Computed values

With LC-ωPBE-D3(BJ)/SMD//B3LYP-D4, we obtain for the aqueous cleavage of the Al-N bond of [Al(OH)3-NH2]⁻ (a cluster model of AlN in an alkali) by acid hydrolysis with H3O⁺ (3 further explicit waters, etchant at 1 mol/L, hydrolysis) (remark: this method missed its lab check; the change with temperature is unreliable; the metal has fewer neighbors than in many solids, so may react far more easily than its film; the metal may hold too few waters; ωB97M-V's barriers on metals are below measured ones) a base-10 logarithm of the per-bond Eyring rate in s⁻¹ at 80 °C and an etchant concentration of 1 mol L⁻¹ of 8.4 and a base-10 logarithm of the per-bond Eyring rate in s⁻¹ at 160 °C and an etchant concentration of 1 mol L⁻¹ of 9.5.
With r2SCAN-D4/SMD//B3LYP-D4, we obtain for Si-O bond breaking by liquid water in a cluster model of HSQ (SiH(OSiH3)2-OSiH3) (3 further explicit waters, in pure water, associative path) (remark: this method missed its lab check; the change with temperature is unreliable) a log10 of the Eyring rate constant per bond (s⁻¹) in pure water at 80 °C of 0.7 and a log10 of the Eyring rate constant per bond (s⁻¹) in pure water at 160 °C of 1.1.
Calculations on the aqueous-phase oxidation of InCl2(H2O)-AsH2 (a model cluster for InAs) with Br2 at the In-As bond (3 further explicit waters, etchant at 1 mol/L, one-step oxidation) with LC-ωPBE-D3(BJ)/SMD//B3LYP-D4 (remark: this method missed its lab check; the change with temperature is unreliable; rough, as its top isn't a saddle; the metal has fewer neighbors than in many solids, so may react far more easily than its film; the metal may hold too few waters; ωB97M-V's barriers on metals are below measured ones) yield a base-10 logarithm of the per-bond Eyring rate in s⁻¹ at 80 °C and an etchant concentration of 1 mol L⁻¹ of 9.4.
Calculations on the aqueous cleavage of the Si-N bond of Si(OH)3-NH2 (a cluster model of silicon nitride) by H3PO4 (1 further explicit water, etchant at 1 mol/L, associative path) with LC-ωPBE-D3(BJ)/SMD//B3LYP-D4 (remark: this method missed its lab check; the change with temperature is unreliable; ωB97M-V's Si-N barriers are far below those from measured etch rates) yield a base-10 logarithm of the per-bond Eyring rate in s⁻¹ at 80 °C and an etchant concentration of 1 mol L⁻¹ of 8.6 and a base-10 logarithm of the per-bond Eyring rate in s⁻¹ at 160 °C and an etchant concentration of 1 mol L⁻¹ of 9.6.
Calculations on the aqueous cleavage of the Si-O bond of SiH(OH)2-OSiH3 (a cluster model of hydrogen silsesquioxane) by acid hydrolysis with H3O⁺ (3 further explicit waters, etchant at 1 mol/L, associative path) with PBE0-D3(BJ)/SMD//B3LYP-D4 (remark: this method missed its lab check; the change with temperature is unreliable; probably too high, as the hydronium must stay beside the bond) yield a base-10 logarithm of the per-bond Eyring rate in s⁻¹ at 80 °C and an etchant concentration of 1 mol L⁻¹ of -1.2 and a base-10 logarithm of the per-bond Eyring rate in s⁻¹ at 160 °C and an etchant concentration of 1 mol L⁻¹ of -0.5.
Calculations on the aqueous cleavage of the Si-Si bond of Si(SiH3)2(OH)-SiH3 (a cluster model of silicon) by H3PO4 (3 further explicit waters, etchant at 1 mol/L, direct path with no adduct) with PBE0-D3(BJ)/SMD//B3LYP-D4 (remark: this method missed its lab check; the change with temperature is unreliable) yield a base-10 logarithm of the per-bond Eyring rate in s⁻¹ at 80 °C and an etchant concentration of 1 mol L⁻¹ of -6.8 and a base-10 logarithm of the per-bond Eyring rate in s⁻¹ at 160 °C and an etchant concentration of 1 mol L⁻¹ of -5.2.
Calculations on Ge-Ge bond cleavage by F⁻ in the germanium cluster model Ge(OH)3-GeH3 in water (3 further explicit waters, etchant at 1 mol/L, associative path) with r2SCAN-D4/SMD//B3LYP-D4 (remark: this method missed its lab check; the change with temperature is unreliable; ωB97M-V's barriers for Ge and SiGe are far above those from measured etch rates) yield a base-10 logarithm of the per-bond Eyring rate in s⁻¹ at 80 °C and an etchant concentration of 1 mol L⁻¹ of -6.1.
With PBE0-D3(BJ)/SMD//B3LYP-D4, we obtain for Si–Si bond scission in SiH2(SiH3)-SiH3 (Si cluster model) by aqueous F⁻ in the presence of NH4⁺ (3 further explicit waters, etchant at 1 mol/L, its parts already together, associative path) (remark: this method missed its lab check; the change with temperature is unreliable) a log10 of the Eyring rate constant per bond (s⁻¹) at 80 °C and 1 M preassociated etchant of -5.7.
Calculations on Si–N bond cleavage by aqueous HF2⁻ in the silicon nitride cluster model Si(NH2)F2-NH2 (3 further explicit waters, etchant at 1 mol/L, associative path) with ωB97M-V/C-PCM//B3LYP-D4 (remark: this method missed its lab check; the change with temperature is unreliable; ωB97M-V's Si-N barriers are far below those from measured etch rates) yield a base-10 logarithm of the per-bond Eyring rate in s⁻¹ at 80 °C and an etchant concentration of 1 mol L⁻¹ of 4.7.
Calculations on the reaction in water in which the HO2⁻ anion oxidizes the Ge–H bond of the Ge cluster model GeH(GeH3)2-H (4 further explicit waters, etchant at 1 mol/L, one-step oxidation) with r2SCAN-D4/SMD//B3LYP-D4 (remark: this method missed its lab check; the change with temperature is unreliable; B3LYP-D4 and ωB97M-V disagree, so the saddle may be misplaced; ωB97M-V's barriers for Ge and SiGe are far above those from measured etch rates) yield a base-10 logarithm of the per-bond Eyring rate in s⁻¹ at 80 °C and an etchant concentration of 1 mol L⁻¹ of 0.9.
Calculations on the aqueous cleavage of the Si-Si bond of SiH(OH)-SiH2 in the ring SiH(OH)(SiH2)4 (a cluster model of amorphous silicon) by HF2⁻ (3 further explicit waters, etchant at 1 mol/L, associative path) with LC-ωPBE-D3(BJ)/SMD//B3LYP-D4 (remark: this method missed its lab check; the change with temperature is unreliable) yield a base-10 logarithm of the per-bond Eyring rate in s⁻¹ at 80 °C and an etchant concentration of 1 mol L⁻¹ of 0.8.
Calculations on Si-N bond breaking in silicon nitride (modeled by the cluster SiF3-N(SiH3)2) by an aqueous HF/HOAc etchant (3 further explicit waters, etchant at 1 mol/L, its parts already together, associative path) with ωB97M-V/C-PCM//B3LYP-D4 (remark: this method missed its lab check; the change with temperature is unreliable; ωB97M-V's Si-N barriers are far below those from measured etch rates) yield a log10 of the Eyring rate constant per bond (s⁻¹) at 80 °C and 1 M preassociated etchant of 5.4.
With LC-ωPBE-D3(BJ)/SMD//B3LYP-D4, we obtain for the aqueous cleavage of the Si-O bond of Si(OSiH3)2(CH3)-OSiH3 (a cluster model of a low-k organosilicate) by H2PO4⁻ (3 further explicit waters, etchant at 1 mol/L, associative path) (remark: this method missed its lab check; the change with temperature is unreliable) a base-10 logarithm of the per-bond Eyring rate in s⁻¹ at 80 °C and an etchant concentration of 1 mol L⁻¹ of 0.1 and a base-10 logarithm of the per-bond Eyring rate in s⁻¹ at 160 °C and an etchant concentration of 1 mol L⁻¹ of 0.5.
With r2SCAN-D4/SMD//B3LYP-D4, we obtain for the aqueous cleavage of the Al-N bond of Al(OH)2(H2O)-NHAl(OH)2(H2O) (a cluster model of AlN) by HF (3 further explicit waters, etchant at 1 mol/L, a path on which the metal first binds the new group) (remark: this method missed its lab check; the change with temperature is unreliable; the metal has fewer neighbors than in many solids, so may react far more easily than its film; the metal may hold too few waters; ωB97M-V's barriers on metals are below measured ones; forms with a further bridge, which can be much lower, were left out) a base-10 logarithm of the per-bond Eyring rate in s⁻¹ at 80 °C and an etchant concentration of 1 mol L⁻¹ of 5.7.
With PBE0-D3(BJ)/SMD//B3LYP-D4, we obtain for the aqueous cleavage of the Si-O bond of Si(CH3)3-OSi(OH)3 (a cluster model of a silylated oxide or low-k film) by H3PO4 (3 further explicit waters, etchant at 1 mol/L, direct path with no adduct) (remark: this method missed its lab check; the change with temperature is unreliable) a base-10 logarithm of the per-bond Eyring rate in s⁻¹ at 80 °C and an etchant concentration of 1 mol L⁻¹ of -4.7 and a base-10 logarithm of the per-bond Eyring rate in s⁻¹ at 160 °C and an etchant concentration of 1 mol L⁻¹ of -3.3.
Calculations on the aqueous cleavage of the Zn-O bond of Zn(OH)(H2O)2-OIn(OH)2(H2O) (a cluster model of an oxide of In, Ga, Zn or Sn, such as IGZO or ITO) by OH⁻ (3 further explicit waters, etchant at 1 mol/L, hydrolysis) with PBE0-D3(BJ)/SMD//B3LYP-D4 (remark: this method missed its lab check; the change with temperature is unreliable; the metal has fewer neighbors than in many solids, so may react far more easily than its film; the metal may hold too few waters; ωB97M-V's barriers on metals are below measured ones; forms with a further bridge, which can be much lower, were left out) yield a base-10 logarithm of the per-bond Eyring rate in s⁻¹ at 80 °C and an etchant concentration of 1 mol L⁻¹ of 6.1.